Computed values

- TiNbZn4 (F-43m), neutral B interstitial, 24-atom cell, from the pure elements: rVV10 (remark: doubtful: it includes the strain energy of another functional's geometry) E_form 1.6 eV
- Bi2S2Te (#166), two-dimensional structure, 2-layer: HSE06+D3 cleaving energy 0.2 J/m2